compound & space group & theory & result \\
\hline
monoclinic CaAu11Ga & C2/m & r2SCAN meta-GGA & Drude plasma frequency 5.22 eV; rms electron group velocity at EF 8.69 ×10⁵ m/s; resistivity–mean free path product (ρλ) 16.4 ×10⁻¹⁶ Ω m²; lowest plasma frequency ωp 4.59 eV; max. plasma freq. 5.74 eV; ρλ product along the best axis 13.7 ×10⁻¹⁶ Ω m² \\
orthorhombic K8As2Te & Immm & r2SCAN+rVV10 & b-axis electron effective mass 0.21 m0; effective electron mass in the a direction 0.22 m0; conduction-band effective mass along c 0.23 m0 \\
monoclinic Ba3Al2Ge2 & C2/m & r2SCAN meta-GGA & magnitude of e²qQ/h at the Ge site 53.3 MHz; highest pure quadrupole resonance frequency of germanium 8.70 MHz \\
cubic CaGaF6 & Fm-3m & r2SCAN meta-GGA & magnetic moment 0.12 μB/atom \\
Sc11Ru4Sn9 & Cmmm & r2SCAN meta-GGA & NN Sc–Ru separation 2.62 Å; NN Ru–Sn separation 2.80 Å; NN Sc–Sn separation 2.98 Å \\
tetragonal Hf4AlP & P4/mcc & r2SCAN meta-GGA & Hf 5d partial density of states at the Fermi level per eV per Hf atom 0.46; Al 3p partial density of states at the Fermi level per eV per Al atom 0.21; P 3p partial density of states at the Fermi level per eV per P atom 0.068 \\
tetragonal Y3Cu2 & P4/mbm & r2SCAN meta-GGA & 450 nm reflectance 42 %; 550 nm reflectance 50 %; 633 nm reflectance 63 %; 650 nm reflectance 63 % \\
rhombohedral Sr3AgBiO6 & R-3c & r2SCAN with spin–orbit coupling & valence-band spin splitting 0.00 meV; coefficient α of the SOC-induced valence-band spin splitting 0.00 eV Å; conduction-band spin splitting 0.00 meV; coefficient α of the linear-in-k spin splitting in the conduction band 0.00 eV Å \\
tetragonal Cr3Pd12In & P4/mmm & r2SCAN meta-GGA & ⟨V_Bader⟩(Cr) 10.7 Å³; ⟨V_Bader⟩(Pd) 16.2 Å³; ⟨V_Bader⟩(In) 14.4 Å³ \\
tetragonal Pd2Pt5Cu & I4/mmm & r2SCAN meta-GGA & ⟨V_Bader⟩(Pd) 14.0 Å³; ⟨V_Bader⟩(Pt) 16.0 Å³; ⟨V_Bader⟩(Cu) 9.8 Å³ \\
Sr2Ca3Pt2 & C2/m & r2SCAN meta-GGA & NN Ca–Pt separation 2.96 Å; NN Sr–Pt separation 3.10 Å \\
monoclinic SnGeSe3 & P21/c & r2SCAN+rVV10 & formation energy from the elements -0.36 eV atom⁻¹ \\
Ba2FeTiO6 & Fm-3m & r2SCAN+U & theoretical electronic band gap 0.66 eV \\
tetragonal CrAm2O4 & I4/mmm & r2SCAN+U & magnetic moment 0.00 μB/atom \\
monoclinic C15H15NO3 & P21 & r2SCAN+rVV10 & 2p-projected electron count per C site in the occupied bands 2.7; barycentre of the filled part of the C 2p band referenced to the valence band edge Ev -4.82 eV; 1s-projected electron count per H site in the occupied bands 0.7; barycentre of the filled part of the H 1s band referenced to the valence band edge Ev -5.52 eV; 2p-projected electron count per O site in the occupied bands 4.5; barycentre of the filled part of the O 2p band referenced to the valence band edge Ev -3.82 eV \\
Zn2V3O8 & R-3m & r2SCAN+U & splitting between the top valence band and the next same-spin band 0.00 eV \\
tetragonal ordered Sr0.5Ca0.5Mg & P4/mmm & r2SCAN meta-GGA & optical dielectric constant (real part, 633 nm) -6.0; ε″(633 nm) 10 \\
cubic Ba2MnHfO6 & Fm-3m & r2SCAN+U & shear modulus 116 GPa; modulus of elasticity in tension 284 GPa; Poisson's ratio σ 0.23; mass density 7.67 g/cc; B 173 GPa; universal anisotropy index A^U 0.00 \\
cubic ScTiNiIr & F-43m & r2SCAN meta-GGA & average Sc Bader charge 1.57 e; average Ti Bader charge 1.45 e; average Ni Bader charge -0.79 e; average Ir Bader charge -2.23 e \\
tetragonal ordered LaNi2Sn0.5Ge1.5 & P-4m2 & r2SCAN meta-GGA & La 5d partial density of states at the Fermi level per eV per La atom 0.72; La 4f partial density of states at the Fermi level per eV per La atom 0.088; Ni 3d partial density of states at the Fermi level per eV per Ni atom 0.69; Sn 5s partial density of states at the Fermi level per eV per Sn atom 0.051; Sn 5p partial density of states at the Fermi level per eV per Sn atom 0.29; Ge 4s partial density of states at the Fermi level per eV per Ge atom 0.039 \\
triclinic Bi2MnF12 & P1 & r2SCAN+U & NN Mn–F separation 1.74 Å; NN Bi–F separation 1.97 Å \\
monoclinic MnZrF6·5H2O & C2 & r2SCAN+U+rVV10 & mass density 2.74 g/cc \\
Sr2SeS & R-3m & r2SCAN+rVV10 & Vzz(Sr) 0.045 ×10²¹ V/m²; EFG asymmetry parameter η at the Sr site 0.00; magnitude of e²qQ/h at the Sr site 0.332 MHz; highest pure quadrupole resonance frequency of strontium 0.055 MHz; Vzz(Se) 1.27 ×10²¹ V/m²; EFG asymmetry parameter η at the Se site 0.00 \\
Co(BF4)F & C2/c & r2SCAN+U & ⟨V_Bader⟩(Co) 9.6 Å³; ⟨V_Bader⟩(B) 1.0 Å³; ⟨V_Bader⟩(F) 14.9 Å³ \\